When the gas-phase dissociation Sc(NH2)(OiPr)2 → Sc(NH2)(OiPr) + OiPr is calculated with ωB97M-V//ωB97X-D3(BJ) (remark: not checked against measurements), the BDE(0 K) is 5.07 eV.
When a surface O atom (bonded to H and 2 Hf; 0.1 Å above the adsorbate-free surface's top heavy atom) beside reacted CF3COOH (split into C2F3O2 (on Hf) and H (on O)) on clean m-HfO₂(1̄11) (coverage 0.76 per nm²) is calculated with r2SCAN ΔSCF on r2SCAN+rVV10 geometries (remark: its lab check passed, but had no case like this; other products may be lower), the O 1s binding energy (referenced to the vacuum level of the adsorbate-free surface, calibrated to one measured line) is 537.15 eV, the O 1s binding energy shift relative to the substrate peak is 1.66 eV, the initial-state part of BE(O 1s) − BE(substrate O 1s) is 0.49 eV and the final-state contribution to the O 1s core-level shift relative to the substrate peak is 1.17 eV.
We ran r2SCAN ΔSCF on HSE06 geometries on an O atom (bonded to 3 Al at 1.80 to 1.84 Å; 3.0 Å from the defect's centre; 1.8 Å into the amorphous Al2O3 from the interface) at an As dangling bond (backed by one Al, one Ga and one In) with O in place of the As (charge 0; 0.7 Å into the In0.5Ga0.5As from the interface) in a stack of Al₂O₃/As-terminated In₀.₅Ga₀.₅As(001) (remark: atoms' shifts narrowly missed their lab check; one small model of the interface; the alloy is an ordered stand-in) and found that its ΔE_B(O 1s) relative to the same atom in the defect-free system is -0.31 eV.
We ran HSE06 ΔSCF on r2SCAN geometries on a Zn atom (with a share of the trapped electrons; neighbours O at 1.92 and 1.94 Å; nearest metal Zn at 2.39 Å; 1.74 Å from the defect) at an O vacancy with one H 3.9 Å away (charge -1; as H on metal; the missing O was bonded to 1 In and 3 Zn; the metals nearest to the vacant site are Zn at 1.5 Å, Zn at 1.7 Å, Zn at 1.8 Å, Zn at 2.6 Å and Zn at 2.9 Å) in amorphous In-Zn oxide (In:Zn = 1:3) (remark: not checked against measurements; a learned potential made the glass; metals trap two of the electrons, and in HSE06 such forms are almost never as stable as charge +1; without the cell's charged background, about 0.2 eV higher per unit of positive charge) and found that its XPS chemical shift ΔE_b of the Zn 2p level relative to its mean in the defect-free film is 0.47 eV.
When the reaction SiH3N(CH3)2* → N(CH3)2* + SiH3* on Si-terminated IrSi(011) (axes b < a < c) precovered with 2.5 CH2CHCH2 per nm² (1.57 nm² cell) is calculated with RPBE//rev-vdW-DF2 (remark: the layer rearranges into a higher form than its reference, and a lower one may exist; it may split as it lands; the path may rise further; only an estimate, as no saddle converged; the reactant is unbound in this method, so this means little), the activation barrier relative to the adsorbed reactant is 0.31 eV.
We ran rev-vdW-DF2 on Mo(PF₃)/MoSi₂(110) (tetragonal phase, Mo/Si-terminated) (remark: this method missed its lab check; a ligand is bound by another atom than usual) and found that its ΔE_form (ref. Mo(s), HF(g), PH₃(g), H₂(g)) is -1.32 eV.
We ran PBEsol ΔSCF on HSE06 geometries on an O atom (bonded to 1 Sn at 2.07 Å and 3 In at 2.11 to 2.35 Å; bonded to the added Sn; 3.3 Å into the amorphous InGaZnO4 from the interface) at Sn on Ga's site (charge +1; 3.3 Å into the amorphous InGaZnO4 from the interface) in a stack of all-amorphous HfO₂-on-InGaZnO₄ stack (remark: atoms' shifts narrowly missed their lab check; one small model of the interface; includes a wider rearrangement of the stack) and found that its ΔE_B(O 1s) relative to the same atom in the defect-free system is 0.35 eV, its ΔE_B^initial(O 1s) vs. the same atom without the defect is 0.44 eV and its final-state (screening) contribution to the O 1s binding energy shift relative to the same atom in the defect-free structure is -0.09 eV.
When the reaction Ni(CH2CHCH2)(Cp)* → Ni(Cp)* + CH2CHCH2* on Ni-terminated δ-Ni2Si(100) (axes b < a < c) precovered with 22.9 Ni per nm² (1.05 nm² cell) is calculated with optB88-vdW//rev-vdW-DF2 (remark: the same calculation in rev-vdW-DF2 missed its lab check on clean surfaces' barriers; the barrier may be too high, as the path starts above the reactants' lowest state; the program warned about an electronic state; no saddle was found on the path; the clean surface's value is doubtful), the difference in the proposed energy profile's maximum, precovered minus clean surface, with the gas phase as energy zero is -0.64 eV.
We ran r2SCAN+rVV10 on r2SCAN geometries on one impact of a neutral 25 eV N atom on reconstructed β-Si₃N₄(0001) surface, free of adsorbates (incident along the normal, aimed at a point 0.1 Å from the highest Si atom, on a line that passes 0.10 Å from Si 0.6 Å below the top and 1.66 Å from N at the top, slab at 0 K, at the moment of the greatest force on the projectile) (remark: not checked against measurements; one trajectory, not a mean) and found that its potential energy referenced to the undisturbed surface and a distant projectile is 17.28 eV.
When an O atom (bonded to 1 In and 3 Zn; 3.12 Å from the defect) at two interstitial H from a split H2 (charge 0; as one H on metal and a hydroxyl; the metals nearest to either H are Zn at 1.6 Å, Zn at 2.4 Å, Zn at 2.5 Å, In at 2.6 Å and In at 2.7 Å) in indium zinc oxide (amorphous, 1 In per 5 Zn) is calculated with LAK on r2SCAN geometries (remark: such values missed their lab check; a learned potential made the glass; includes a lasting rearrangement of the glass), the ¹⁷O quadrupolar coupling constant C_Q is 0.74 MHz.
We ran HSE06 on Zn on Ga's site next to interstitial H in zinc-blende GaP (F-43m) (charge -1, spin 1/2, about Cs symmetry, nucleus: Zn with 4 P at 2.33 to 2.42 Å and 1 H at 2.44 Å, part of the defect, 3.89 Å from the atom with the most spin) (remark: this charge is never the stable one) and found that its ⁶⁷Zn electric quadrupole coupling e²qQ/h is 12.5 MHz, its asymmetry parameter of the electric-field-gradient (EFG) tensor is 0.41, its ∫(ρ↑ − ρ↓) dV over the atom's Voronoi cell is 0.034 electrons, its s-orbital spin population in the atom's PAW sphere is 0.008 electrons, its p-projected spin magnetization within the atom's PAW sphere is 0.011 electrons and its N_d↑ − N_d↓ in the atom's PAW sphere is 0.002 electrons.
When ZnO in the flat-layer P6_3/mmc-type hexagonal structure (planarity imposed), 41.7% of cation sites occupied by Ca (stress-free, one quasi-random Zn28Ca20O48 cell) is calculated with PBEsol (remark: not checked against measurements), the a lattice parameter is 3.636 Å and the cell length c is 4.618 Å.
When (In, P) co-doped anatase TiO₂ (1 In_Ti + 1 P_Ti in 16 f.u.) (lowest arrangement found, stress-free, space group Pm, the ideal anatase cell's axes a ≤ b) is calculated with LDA (remark: not checked against measurements; includes local shifts around the defects), the mean Ti polar displacement along the a axis is 0.000 Å, the mean Ti polar displacement ⟨u_b⟩ is 0.007 Å and the average polar shift of Ti in the c direction is 0.010 Å.
We ran PBEsol on r2SCAN geometries on Bi at the P position (BiP) in MoP (P6̄m2) (rich limits set by the pure elements or spontaneous vacancies, ignoring other compounds) (remark: not checked against measurements) and found that its solution energy of Bi under Mo-rich conditions, relative to bulk Bi is 3.12 eV and its solution energy of Bi under P-rich conditions, relative to bulk Bi is 4.65 eV.
When a carbon dangling bond back-bonded to three silicon atoms near the interface of Al₂O₃ with the (0001) face of 4H-SiC (0.9 Å into the 4H-SiC from interface 2, the C face, (000-1), of 4H-SiC against Al2O3, total charge 0, reaction: C-H + H′2 → C-H′ + HH′) is calculated with r2SCAN+rVV10 (remark: one path at one site in one model; the same calculation in HSE06 missed its lab check), the forward barrier height is 1.48 eV, the reverse reaction barrier is 1.48 eV and the energy difference between final and initial states, E_f − E_i is -0.01 eV.
We ran DD-PBE0 on HSE06 geometries on Zr on Al's site next to interstitial H in alpha-Al2O3 (R-3c) (charge -1, spin 1/2, about C1 symmetry, nucleus: Al with 6 O at 1.83 to 1.98 Å, 3.66 Å from the atom with the most spin) (remark: the isotropic part lacks core polarization) and found that its a_iso(²⁷Al) is 9.17 MHz and its b(²⁷Al) = (A_∥ − A_iso)/2 is 0.61 MHz.
We ran PBEsol on the band of the Ga-O stretch of O bonded to Ga and Si (mixed with the symmetric Si-O stretch of O bonded to Ga and Si; the lower in wavenumber of 2 such; one mode per cell) at the reacting site after the step O-H* + O-SiMe2(NMe2)* → (O)2SiMe2* + HNMe2 (earlier: SiMe2(NMe2)2 binds at O-H and loses NMe2 as HNMe2) on a-InGaZnO₄ terminated by OH at an areal density of 6.9 nm⁻² (1.2 nm² cell) (remark: one small patch, and a learned potential made the glass; the product may have lower forms) and found that its average length of the bonds undergoing the stretching vibration is 1.807 Å.
We ran RPBE at r2SCAN's lattice on a complex of a vacancy on the O sublattice and a H interstitial defect (V_{O}–Hᵢ) in alpha-quartz GeO₂ (charge -1, C2 symmetry, local vibrational mode: the 3rd highest of 4, mostly of atoms other than the defect's H, in a phonon gap) (remark: its lab check passed, but had no case like this; the structure may be metastable in r2SCAN) and found that its harmonic vibrational wavenumber is 394 cm-1.
We ran PBEsol on HSE06 geometries on a complex of Fe at the Ga position and Li at the Ga position (FeGa–LiGa) in β-Ga₂O₃ (charge +1, spin 3, on the Ga site with 4 O at a mean 1.84 Å and the Ga site with 6 O at a mean 2.00 Å, about C1 symmetry, nucleus: Li with 4 O at 1.85 to 1.96 Å, part of the defect, 3.32 Å from the atom with the most spin) (remark: not a gapped ground state in this method) and found that its ⁷Li Fermi contact coupling A_iso is -0.06 MHz, its ⁷Li dipolar hyperfine coupling T (A∥ = a_iso + 2T) is 0.50 MHz, its C_Q(⁷Li) is 0.14 MHz and its ∫(ρ↑ − ρ↓) dV over the atom's Voronoi cell is 0.003 electrons.
When a complex of substitutional Te and substitutional Te (TeSi–TeSi) in Si (net spin 1 μB at charge +1 and 0 μB at charge 0) is calculated with r2SCAN + one-dimensional multiphonon theory with HSE06 coupling (remark: depends on the cell's size; other routes probably dominate; such values missed their lab check badly, and real capture can be far faster), the electron capture cross section by direct multiphonon emission at room temperature for the defect in charge state +1 is 6.1e-14 cm².
We ran B2GP-PLYP-D3(BJ)//ωB97X-D3(BJ) on the gas-phase dissociation SiF3(iPr-amd) → SiF2(iPr-amd) + F (iPr-amd: N,N'-diisopropylacetamidinato) (remark: not checked against measurements) and found that its BDE(0 K) is 6.88 eV.
We ran ωB97X-D3(BJ) on the reactant complex of the gas-phase abstraction Ir(Me-amd)(CO)2 + Cl → Ir(CH3NC(CH3)NCH2)(CO)2 + HCl (doublet; Me-amd: N,N'-dimethylacetamidinate) and found that its distance between the C and H atoms whose bond is broken in the reaction is 1.10 Å, its carbon-hydrogen bond order from Mayer analysis for the bond that the reaction breaks is 0.95, its separation of the chlorine and hydrogen atoms between which the reaction forms a bond is 3.17 Å and its chlorine-hydrogen bond order from Mayer analysis for the bond that the reaction forms is 0.00.
When a complex of Zr at the Si position and interstitial O (Zr_{Si}–Oᵢ) in α-quartz SiO₂ (net spin 1 μB at charge -1 and 0 μB at charge -2, in a metastable form at charge -1) is calculated with HISS (remark: such values missed their lab check), the lattice relaxation energy in charge state -1, starting from the relaxed structure of charge state -2 is 1.96 eV, the Huang–Rhys factor in charge state -1, starting from the geometry of charge state -2 is 52, the accepting-mode phonon energy ħΩ for charge state -1, along the -1/-2 configuration coordinate is 33 meV, the lattice relaxation energy in charge state -2, starting from the relaxed structure of charge state -1 is 2.18 eV, the Huang–Rhys factor in charge state -2, starting from the geometry of charge state -1 is 51 and the accepting-mode phonon energy ħΩ for charge state -2, along the -1/-2 configuration coordinate is 39 meV.
We ran r2SCAN ΔSCF on r2SCAN+rVV10 geometries on a surface N atom (bonded to 3 Ga, and to Si of the adsorbate; 0.1 Å above the adsorbate-free surface's top heavy atom) beside reacted SiHMe3 (split into C2H7Si (on N) and CH3 (on Ga)) on clean GaN(101̄0) surface (coverage 1.01 per nm²) (remark: its lab check passed, but had no case like this; other products may be lower) and found that its N 1s binding energy (referenced to the vacuum level of the adsorbate-free surface, calibrated to one measured line) is 402.36 eV, its N 1s binding energy shift relative to the substrate peak is 0.57 eV, its initial-state part of BE(N 1s) − BE(substrate N 1s) is 0.24 eV and its final-state contribution to the N 1s core-level shift relative to the substrate peak is 0.33 eV.
We ran B2GP-PLYP-D3(BJ)//ωB97X-D3(BJ) on the gas-phase dissociative ionization e⁻ + VCl3(NHtBu) → VCl3 + NHtBu⁺ (rearranged) + 2 e⁻ (remark: not checked against measurements; spin-contaminated) and found that its thermochemical onset at 0 K is 7.45 eV.
We ran r2SCAN on B diffusing interstitially in TiAlN₂ (I4₁/amd) (on the way B takes a site of N and pushes that atom out, at the highest saddle for diffusion within the (001) plane, B next to 1 N) and found that its d_min(B-N) is 1.36 Å, its separation of the boron atom from the closest ideal B-neighboring nitrogen lattice site is 0.93 Å and its B hop length is 0.98 Å.
When a bilayer of GaSe-type Ga2SeTe (Te-Ga-Ga-Se from the bottom) on GaSe-type Ga2SeTe (Se-Ga-Ga-Te from the bottom) midway between AbbA BccB and AbbA CaaC stacking (sites lettered from the bottom, anions in capitals) is calculated with rev-vdW-DF2 (remark: not checked against measurements; sensitive to the choice of valence shells), the total energy minus that of the AbbA BccB stacking sequence is 17.57 meV per unit cell and the vdW gap d_vdW (atomic plane to atomic plane) is 3.601 Å.
When the SiH₂Cl adsorbate on the Si termination of TiSi₂(111) (C54 structure) with an existing iodine adlayer of 5.9 atoms nm⁻² (1.36 nm² cell) is calculated with RPBE//rev-vdW-DF2 (remark: the same calculation in rev-vdW-DF2 missed its lab check on clean surfaces; the layer has a lower arrangement that the search missed), the formation energy relative to SiH₄(g), HCl(g) and H₂(g) is 0.15 eV and the adsorption energy difference from the bare surface (positive if weaker) is 0.84 eV.
We ran HSE06 at r2SCAN's lattice on a complex of N at the O position and N at the O position (NO–NO) in anatase (TiO₂) (charge +2, Ci but nearly C2h symmetry, local vibrational mode: the only one, mainly a stretch of N-N) (remark: its lab check passed, but had no case like this) and found that its harmonic vibrational wavenumber is 1636 cm-1.
When a Zn atom (bonded to 4 O; to 5 O without the defect; 3.76 Å from the defect) at an O vacancy holding one H (charge -1; as H on metal; the missing O was bonded to 4 Zn; nearest metals Zn at 1.8 Å, Zn at 1.9 Å, Zn at 2.1 Å, Zn at 2.1 Å and Ga at 3.5 Å) in non-crystalline In–Ga–Zn oxide with [In]:[Ga]:[Zn] = 5:1:6 is calculated with r2SCAN (remark: not checked against measurements; a learned potential made the glass; it may ionize in a larger cell; metals trap two of the electrons, and in HSE06 such forms are almost never as stable as charge +1; without the cell's charged background, about 0.2 eV higher per unit of positive charge; with the core hole its sign may differ), the Zn 1s binding energy shift in the initial-state approximation, relative to the Zn mean in the pristine film is 0.20 eV and the initial-state zinc 1s core-electron binding energy minus that of the same atom without the defect is 0.16 eV.
When the reaction Ru(CH2CHCH2)2(cod)* → Ru(CH2CHCH2)(CH2CHCH)(cod)* + H* on Ru(0001) precovered with 7.5 NH per nm² (1.59 nm² cell, cod: 1,5-cyclooctadiene) is calculated with optB88-vdW//rev-vdW-DF2 (remark: the same calculation in rev-vdW-DF2 missed its lab check on clean surfaces' barriers; the layer has a lower arrangement that the search missed), the activation barrier relative to the adsorbed reactant is 0.45 eV.
We ran PBEsol ΔSCF on r2SCAN+rVV10 geometries on a C atom (bonded to H, 2 C and Zr; one of 5 alike) of intact adsorbed ZrCp(NMe2)3 on clean (111) surface of copper (coverage 0.67 per nm²) (remark: its lab check passed, but had no case like this; a charge-transfer final state, so the main line may lie higher) and found that its C 1s BE (vs. E_F, one-point calibration to experiment) is 285.24 eV.